First-principles data

PBE+D3(BJ) gives a two-dimensional crystal of PbF$_{4}$ (I4/mmm) (2 layers thick) a mean electron effective mass of 0.90 electron masses.
GGA-PBEsol gives the (10-10) facet of Ni$_{6}$Ge$_{2}$P (P-62m) (film thickness 10.6 Å) a density of states within about 0.2 eV of the Fermi level of 0.444 states/eV per atom.
rev-vdW-DF2 predicts that a sheet of Hf2ZrTiN4Br4 (Fmm2) (2 layers) (remark: doubtful) has an electron affinity of 5.47 eV.
SCAN gives Ga$_{2}$Al$_{4}$AsPSb$_{4}$ (P3m1) (remark: doubtful: it includes the strain energy of another functional's geometry) an energy of mixing from GaAl2PSb2 and GaAl2AsSb2 in the P3m1 structure of -0.846 meV/atom.